| compound | space group | system | theory | remark | total magnetic moment per atom [Bohr magnetons per atom] |
|---|---|---|---|---|---|
| Rh4Ni3 | Cm, #8 | at 7.5 GPa | DFT (PBEsol) | - | 0.26 |
| CrNi6Si | P4/mmm | - | AM05 | - | 0.24 |
| MoSn3Se8 | - | 2D sheet | DFT (PBEsol) | not the ground state | 0.07 |
| BaFePtP2 | F222, #22 | -4.5% uniaxial strain along [110], other dimensions held | HSE12 | - | 0.00 |
| C12H12Cl4CuN2 | P-1 | - | r2SCAN+D3(BJ) | - | 0.03 |
| MnFeCo3Ni3 | P4mm, #99 | +2.4% biaxial strain in the (001) plane | DFT (PBEsol) | - | 1.40 |
| AuCu3-type PuAl3 | - | +1.5% biaxial strain in the (001) plane | vdW-DF-cx+SOC | - | 0.00 |
| VReFe4 | F-43m | +2% biaxial strain in the (001) plane, other dimensions held | DFT (PBEsol) | - | 0.68 |
| EuSrTi2O6 | I-42m, #121 | - | DFT (r2SCAN) | - | 0.69 |
| Cu2UF6 | P321, #150 | - | PBEsol+SOC | - | 0.18 |
| Fe5Hg | Cmmm | - | DFT (PBEsol) | - | 2.06 |
| Ti4MoCu3 | P4/mmm, #123 | -0.8% uniaxial strain along [100] | DFT (PBEsol) | - | 0.22 |
| CuMoF6 | R-3, #148 | - | DFT (r2SCAN) | - | 0.12 |
| TaRuCoGa | F-43m, #216 | -2% biaxial strain in the (111) plane | HISS | - | 0.25 |
| CoPd5 | C2/m, #12 | - | r2SCAN+SOC | - | 0.64 |
| Mn5Co6Si | Immm, #71 | +3% biaxial strain in the (001) plane | DFT (r2SCAN) | - | 1.75 |